We ran HSE06 on r2SCAN+rVV10 geometries on an unsupported (101) nanosheet comprising 4 cationic layers of orthorhombic Pca21-HfO2 (c-axis polarization, per 36 Å² cell: 1 extra OH⁻ on the positive side, 1 extra H⁺ on the negative side) (remark: not checked against measurements; sensitive to the arrangement of H) and found that its vacuum level offset ΔE_vac (positive polar face minus negative polar face) is -0.10 eV and its ionisation potential shift relative to the clean slab (measured from the bulk valence band maximum, averaged over the two faces) is 0.01 eV.
We ran r2SCAN+rVV10 on a free-standing (111) film of 5 cation layers cut from polar orthorhombic (Pca21) Hf0.5Zr0.5O2 (polar axis c, Hf and Zr in alternate planes, with 2 × (O replaced by NH) on each face per 45 Å² cell) (remark: not checked against measurements; sensitive to the arrangement of H) and found that its vacuum level offset ΔE_vac (positive polar face minus negative polar face) is -1.49 eV and its ionisation potential shift relative to the clean slab (measured from the bulk valence band maximum, averaged over the two faces) is -1.13 eV.
When an unsupported (101) nanosheet comprising 8 cationic layers of orthorhombic Pca21-ZrO2 (c-axis polarization, per 37 Å² cell: 2 extra OH⁻ on the positive side, 2 extra H⁺ on the negative side) is calculated with LDA on r2SCAN+rVV10 geometries (remark: not checked against measurements; it may have no barrier to the lower form; sensitive to the arrangement of H; only metastable), the vacuum level offset ΔE_vac (positive polar face minus negative polar face) is 0.10 eV.